{"formula": "cubic TaN", "xc": "r2SCAN", "theoretical density [g/cm^3]": 15.24, "formation energy with respect to competing phases [meV per atom]": 397, "energy of cohesion [eV atom⁻¹]": 7.33, "total density of states (TDOS) at E_F [per eV per atom]": 0.37, "observed": "density = 15.6 g/cm³ (δ, fcc); TaN (hexagonal, P-62m): cohesive energy = 7.8 eV per atom (atomization enthalpy at 298 K, thermochemical cycle)"}
{"formula": "CdZnMo2N4", "sg": "P-3m1", "xc": "r2SCAN", "theoretical density [g/cm^3]": 8.42, "formation energy with respect to competing phases [meV per atom]": 103, "energy of cohesion [eV atom⁻¹]": 4.41, "total density of states (TDOS) at E_F [per eV per atom]": 0.05}
{"formula": "CsHo2Te3", "sg": "P-3m1", "xc": "r2SCAN", "theoretical density [g/cm^3]": 6.65, "formation energy with respect to competing phases [meV per atom]": 12, "total density of states (TDOS) at E_F [per eV per atom]": 0.27}
{"formula": "ScSiSe", "sg": "P4/nmm", "xc": "r2SCAN", "theoretical density [g/cm^3]": 4.47, "formation energy with respect to competing phases [meV per atom]": 164, "energy of cohesion [eV atom⁻¹]": 4.87, "total density of states (TDOS) at E_F [per eV per atom]": 0.35}
{"formula": "InGaSe3", "sg": "Cm", "xc": "r2SCAN+rVV10", "theoretical density [g/cm^3]": 5.23, "formation energy with respect to competing phases [meV per atom]": 25, "energy of cohesion [eV atom⁻¹]": 3.43}
{"formula": "WSi2As4", "sg": "P-6m2", "xc": "r2SCAN", "theoretical density [g/cm^3]": 5.64, "formation energy with respect to competing phases [meV per atom]": 52, "energy of cohesion [eV atom⁻¹]": 4.19}
{"formula": "TaV3O6", "sg": "R3", "xc": "r2SCAN+U", "theoretical density [g/cm^3]": 6.59}
{"formula": "SrNiSi3", "sg": "I4mm", "xc": "r2SCAN", "theoretical density [g/cm^3]": 4.50, "formation energy with respect to competing phases [meV per atom]": 15, "energy of cohesion [eV atom⁻¹]": 4.54, "total density of states (TDOS) at E_F [per eV per atom]": 0.31}
{"formula": "C12H11BNF3", "sg": "P1", "xc": "r2SCAN+rVV10", "theoretical density [g/cm^3]": 1.45, "formation energy with respect to competing phases [meV per atom]": 439, "energy of cohesion [eV atom⁻¹]": 4.90}
{"formula": "Tl8Cd3Zn9Te16", "sg": "P1", "xc": "r2SCAN", "theoretical density [g/cm^3]": 6.98, "formation energy with respect to competing phases [meV per atom]": 39, "energy of cohesion [eV atom⁻¹]": 2.39}
{"formula": "Hf2TiTaAl3", "sg": "P6mm", "xc": "r2SCAN", "theoretical density [g/cm^3]": 8.98, "formation energy with respect to competing phases [meV per atom]": -21, "energy of cohesion [eV atom⁻¹]": 5.61, "total density of states (TDOS) at E_F [per eV per atom]": 0.38}
{"formula": "TiRe4N3", "sg": "P63/mmc", "xc": "r2SCAN", "theoretical density [g/cm^3]": 15.85, "formation energy with respect to competing phases [meV per atom]": 61, "energy of cohesion [eV atom⁻¹]": 6.66, "total density of states (TDOS) at E_F [per eV per atom]": 0.29}